First-principles data

a ferroelectric Pca2_1 HfO2(111) film sandwiched between Ru(0001) electrodes under short-circuit conditions (6 cation planes thick, hcp Ru strained to fit the film, abrupt single-domain model, polarization counted from cubic fluorite, with 1 O removed for each outermost cation at its top interface, polarized toward the top interface) was studied in PBEsol on r²SCAN+rVV10 geometries (remark: not checked against measurements), where its change in electron barrier height at the top interface relative to the stoichiometric interface equals -0.62 eV.
Within PBEsol ΔSCF on r²SCAN geometries, a complex of a germanium atom occupying a gallium lattice site and a magnesium atom occupying a gallium lattice site in wurtzite gallium(III) nitride (charge 0, atom: Ge with 4 N at 1.84 to 1.90 Å, part of the defect) (remark: such values missed their lab check) is found to have a Ge 2p XPS chemical shift vs. Ge on the Ga site (q = +1) of -0.48 eV.
chlorine substituting for oxygen in amorphous indium gallium zinc oxide (In:Ga:Zn = 3:1:1) (mean over sites, Fermi level at the conduction band minimum, against ½Cl2 and ½O2) was studied in HSE06 (remark: a learned potential made the glass; not checked against measurements; some sites trap no further electrons), where its defect formation energy E^f[X^q] for q = +1 equals 1.29 eV.
Within r²SCAN, monoclinic P21/c Hf0.25Zr0.75O2 with 6.25% cation-site La doping and 1.56% of O sites vacant for charge compensation (stress-free, one quasi-random Zr23Hf7La2O63 cell) is found to have an average clamped static dielectric constant of 20.5, a lowest eigenvalue of the clamped static dielectric tensor of 17.0, a second-largest principal static permittivity at constant strain of 21.5 and a largest principal static dielectric constant at fixed strain of 22.8.
Within HSE06 on r²SCAN geometries, F-43m 3C-SiC with Zn impurities filling 6.25% of the C sites (N_Zn = 3.0×10²¹ cm⁻³) (periodic array of neutral dopants, at the undoped r2SCAN lattice, no spin-orbit coupling) (remark: not checked against measurements; the valence band edge is ill-defined) is found to have a calculated average energy of the next-to-lowest minority-spin dopant-induced band in the gap, from the valence band edge of 2.25 eV, a calculated minimum of the second-lowest minority-spin dopant-induced band in the gap relative to the valence band maximum of 1.94 eV, a calculated E_top − E_VBM of the second-lowest minority-spin impurity band in the gap of 2.56 eV, a fractional occupancy of the second-lowest impurity band in the band gap, minority spin of 17 %, a fraction on Zn of the second-lowest minority-spin impurity band in the band gap of 28 % and a site-projected weight on the neighbors of Zn (second in-gap impurity band from the bottom, minority spin) of 31 %.
Within DD-PBE0 on HSE06 geometries, a complex of a boron substitutional and a sulfur substitutional in diamond-cubic germanium [Fd-3m] (at the measured lattice, charge 0, spin 1/2, about Cs symmetry, nucleus: Ge with 4 Ge at 2.44 to 2.45 Å, 3.95 Å from the atom with the most spin) is found to have a local spin population from Voronoi analysis of 0.037 electrons.
Within r²SCAN+rVV10, polar Pca2₁ Hf0.5Zr0.5O2 with cation-site fractions of 3.12% Y and 3.12% P (stress-free, one quasi-random Hf15Zr15YPO64 cell) is found to have a cell volume divided by the number of cation sites of 33.77 Å^3 and an average polar anion displacement relative to the fluorite structure of 0.258 Å.
Within r²SCAN, Si on Y's site next to Zr on Y's site in cubic Y2O3 [Ia-3] (charge -2, on the Y site with 6 O at 2.25 to 2.33 Å and the Y site with 6 O at 2.28 Å, atom: Zr with 6 O at 1.95 to 2.26 Å, part of the defect) is found to have a ground-state q_Bader(Zr) of 2.59 e.